Calculations on PdZn on 4H-SiC(0001) with r2SCAN with HSE06 band edges (remark: this method failed its lab check) yield a Schottky barrier to the conduction band of 1.70 eV and a Schottky barrier to the valence band of 1.44 eV.
With r2SCAN with HSE06 band edges, we obtain for the ScIr<sub>2</sub>/Si(110) metal-semiconductor junction (remark: this method failed its lab check) a Schottky barrier to the conduction band of 0.50 eV and a Schottky barrier to the valence band of 0.62 eV.
With r2SCAN with HSE06 band edges, we obtain for La2Ni3 on Ge(111) (remark: this method failed its lab check) a Schottky barrier to the conduction band of 0.49 eV and a Schottky barrier to the valence band of 0.16 eV.
Calculations on Pm-3m Cu3Au(110) on P21/m HfS3(001) with r2SCAN+rVV10 with HSE06 band edges (remark: this method failed a lab check: a barrier's change between two metals on one substrate) yield a Schottky barrier to the conduction band of 0.69 eV and a Schottky barrier to the valence band of 1.24 eV.